compound; functional; result
Ga3InSb4 as modeled; VASP (HSE06, coarse mesh); "bimolecular recombination coefficient B 0.522 10⁻¹⁰ cm³/s; log10 of the direct Auger recombination coefficient for electrons -27.24 cm⁶/s; intervalley separation from Γ to the lowest X or L valley 0.351 eV"
GaIn3As4 at −2% strain; VASP (mBJ); "bimolecular recombination coefficient B 0.467 10⁻¹⁰ cm³/s; log10 of the direct Auger recombination coefficient for electrons -28.75 cm⁶/s; intervalley separation from Γ to the lowest X or L valley 0.497 eV"
−2%-strained In2AsP; VASP (mBJ); "bimolecular recombination coefficient B 0.516 10⁻¹⁰ cm³/s; log10 of the direct Auger recombination coefficient for electrons -30.32 cm⁶/s; intervalley separation from Γ to the lowest X or L valley 0.751 eV"
−1.7%-strained GaInSb2; VASP (HSE06, coarse mesh); "bimolecular recombination coefficient B 1.31 10⁻¹⁰ cm³/s; log10 of the direct Auger recombination coefficient for electrons -27.01 cm⁶/s; intervalley separation from Γ to the lowest X or L valley 0.247 eV"
GaIn3PSb3 at −2% strain; VASP (HSE06, coarse mesh); "bimolecular recombination coefficient B 0.587 10⁻¹⁰ cm³/s; log10 of the direct hole Auger coefficient Cp -26.70 cm⁶/s; intervalley separation from Γ to the lowest X or L valley 0.0182 eV"
Ga4As3Sb as modeled; VASP (HSE06, coarse mesh); "bimolecular recombination coefficient B 0.570 10⁻¹⁰ cm³/s; log10 of the direct Auger recombination coefficient for electrons -31.44 cm⁶/s; intervalley separation from Γ to the lowest X or L valley 0.417 eV"
Ga2AsSb as modeled; VASP (HSE06, coarse mesh); "bimolecular recombination coefficient B 0.743 10⁻¹⁰ cm³/s; log10 of the direct Auger recombination coefficient for electrons -30.32 cm⁶/s; intervalley separation from Γ to the lowest X or L valley 0.142 eV"
−1.2%-strained Ga3InAs4; VASP (HSE06, coarse mesh); "bimolecular recombination coefficient B 1.13 10⁻¹⁰ cm³/s; log10 of the direct Auger recombination coefficient for electrons -29.12 cm⁶/s; log10 of the direct hole Auger coefficient Cp -28.82 cm⁶/s; intervalley separation from Γ to the lowest X or L valley 0.464 eV"
−2%-strained In2PSb; VASP (HSE06, coarse mesh); "bimolecular recombination coefficient B 0.460 10⁻¹⁰ cm³/s; log10 of the direct Auger recombination coefficient for electrons -27.45 cm⁶/s; intervalley separation from Γ to the lowest X or L valley 0.553 eV"
+1%-strained GaInAs2; VASP (HSE06, coarse mesh); "bimolecular recombination coefficient B 0.569 10⁻¹⁰ cm³/s; log10 of the direct Auger recombination coefficient for electrons -28.51 cm⁶/s; intervalley separation from Γ to the lowest X or L valley 0.632 eV"
Ga2In2AsSb3 at −2% strain; VASP (mBJ); "bimolecular recombination coefficient B 0.326 10⁻¹⁰ cm³/s; log10 of the direct hole Auger coefficient Cp -26.03 cm⁶/s; intervalley separation from Γ to the lowest X or L valley 0.00141 eV"
+2%-strained InAs; VASP (mBJ); "bimolecular recombination coefficient B 0.238 10⁻¹⁰ cm³/s; log10 of the direct Auger recombination coefficient for electrons -26.32 cm⁶/s; intervalley separation from Γ to the lowest X or L valley 1.07 eV"